Computed values

At the HSEsol level, the (001) surface of PtPd4Cu4 in I4/mmm (3.7 Å film) shows a density of states within about 0.2 eV of the Fermi energy of 0.564 states/eV per atom. According to hybrid DFT (HSE06), trigonal Pd2AuAgSn4 in P-3m1 has a density of states within about 0.2 eV of the Fermi energy of 0.304 states/eV per atom. According to HISS, hexagonal Co2AgAl in P-6m2 has a density of states within about 0.2 eV of the Fermi energy of 0.279 states/eV per atom, a spin polarization P close to the Fermi level of -18.17 % and a largest local spin magnetic moment μ_spin of 1.946 μB. At the r2SCAN+rVV10 level, the (11-20) surface of BaNi3 in R-3m (6.1 Å film) shows a density of states within about 0.2 eV of the Fermi energy of 0.710 states/eV per atom, a spin polarization P close to the Fermi level of -42.04 % and a largest local spin magnetic moment μ_spin of 0.769 μB. According to hybrid DFT (HSE06), the (311) facet of L12 NbRu3 in Pm-3m (7.0 Å thin film) has a density of states within about 0.2 eV of the Fermi energy of 0.716 states/eV per atom. At the DFT (PBEsol) level, the (001) facet of monoclinic ZrTiN in C2/m (14.8 Å thin film) shows a density of states within about 0.2 eV of the Fermi energy of 0.947 states/eV per atom. According to DFT (PBEsol), the (10-11) facet of rhombohedral Pt2Sn3 in R-3c (8.3 Å thin film) (remark: doubtful) has a density of states within about 0.2 eV of the Fermi energy of 0.525 states/eV per atom. At the HISS level, the (11-20) surface of MnFe2Ni in R-3m (6.1 Å film) shows a density of states within about 0.2 eV of the Fermi energy of 0.221 states/eV per atom, a spin polarization P close to the Fermi level of 12.26 % and a largest local spin magnetic moment μ_spin of 4.137 μB. At the r2SCAN+SOC level, the (010) facet of orthorhombic Ti2AgAl3 in Cmmm (18.6 Å thin film) shows a density of states within about 0.2 eV of the Fermi energy of 0.586 states/eV per atom. According to hybrid DFT (HSE06), monoclinic Y2FeC2 in C2/m has a density of states within about 0.2 eV of the Fermi energy of 0.284 states/eV per atom, a spin polarization P close to the Fermi level of -33.82 % and a largest local spin magnetic moment μ_spin of 2.146 μB. According to hybrid DFT (HSE06), tetragonal InSn3 in I4/mmm has a density of states within about 0.2 eV of the Fermi energy of 0.445 states/eV per atom and an average electron speed at the Fermi level of 12.75 10⁵ m/s. According to DFT (PBEsol), tetragonal Ti5TaIn4 in P4/mmm has a density of states within about 0.2 eV of the Fermi energy of 0.995 states/eV per atom, a Hill-averaged shear modulus G_H of 47.29 GPa, an aggregate Young's modulus Y (VRH) of 124.7 GPa, an elastic modulus C11 of 198.2 GPa, an elastic modulus C12 of 41.31 GPa and an elastic modulus C13 of 97.77 GPa. At the DFT (r2SCAN) level, a film, in (10-10) orientation, of MgZrAl (around 14 Å in thickness, indices relative to the ordered structure's axes, outermost Al exchanged for In) (remark: doubtful: the average over energy may be far from the value at the Fermi level itself, and can even change the other way) shows a density of states within about 0.2 eV of the Fermi energy of 0.731 states/eV per atom. According to rVV10, a two-dimensional (2D) nanosheet of monoclinic NbFe2Te3 in P2_1/m (2 layers thick) has a density of states within about 0.2 eV of the Fermi energy of 0.445 states/eV per atom, a spin polarization P close to the Fermi level of -9.78 % and a largest local spin magnetic moment μ_spin of 2.425 μB. At the r2SCAN+rVV10 level, the (11-20) facet of hexagonal ScAgGa in P6_3/mmc (4.4 Å thin film) shows a density of states within about 0.2 eV of the Fermi energy of 0.751 states/eV per atom. According to DFT (r2SCAN), the (010) facet of orthorhombic Ta11Nb in Cmmm (13.9 Å thin film) has a density of states within about 0.2 eV of the Fermi energy of 1.245 states/eV per atom. According to DFT (r2SCAN), orthorhombic TiNbSi4 in F222 has a density of states within about 0.2 eV of the Fermi energy of 0.243 states/eV per atom. At the DFT (PBEsol) level, the (11-20) facet of rhombohedral MgZr2N in R3m (6.5 Å thin film) shows a density of states within about 0.2 eV of the Fermi energy of 0.894 states/eV per atom. According to DFT (PBEsol), a film, in (101) orientation, of Fe2Co2Pd (around 11 Å in thickness, indices relative to the ordered structure's axes, outermost Co exchanged for Ir) has a density of states within about 0.2 eV of the Fermi energy of 0.842 states/eV per atom, a spin polarization P close to the Fermi level of -36.33 % and a largest local spin magnetic moment μ_spin of 3.018 μB. At the HISS level, the (101) facet of tetragonal ZrCo2Ni4 in I4/mmm (3.7 Å thin film) shows a density of states within about 0.2 eV of the Fermi energy of 0.324 states/eV per atom, a spin polarization P close to the Fermi level of 21.61 % and a largest local spin magnetic moment μ_spin of 2.360 μB. At the r2SCAN+D3(BJ)-ATM level, the (11-20) surface of Y3Sb2Se in P-3m1 (4.2 Å film) shows a density of states within about 0.2 eV of the Fermi energy of 0.533 states/eV per atom. At the PBEsol+D3(BJ) level, tetragonal GaGe2Sb in I-42d shows a density of states within about 0.2 eV of the Fermi energy of 0.033 states/eV per atom. According to HSE12s, the (100) facet of tetragonal YIr2GaSi in P4/nmm (8.1 Å thin film) has a density of states within about 0.2 eV of the Fermi energy of 0.509 states/eV per atom. At the hybrid DFT (HSE06) level, rhombohedral Sc2BiSe in R3m shows a density of states within about 0.2 eV of the Fermi energy of 0.438 states/eV per atom and an average electron speed at the Fermi level of 4.498 10⁵ m/s.